Simulation summary

With RPBE on rescaled r2SCAN geometries, we obtain for cleavage through a sheet of Mo on Cu sites in the (100) plane of Cu (space group Fm-3m) (3.92 Mo per nm² or 1 per 4 primitive cells of the plane, neutral cell, cut between atomic planes 1.79 Å apart) (remark: not checked against measurements) a change in the rigid work of separation per Mo atom (from the pure crystal's) of 0.68 eV, a peak traction (in rigid separation, estimated at r2SCAN's peak opening) of 20.5 GPa and a relative change in the peak traction (from the pure crystal's, estimated at r2SCAN's peak opening) of 12.5 %.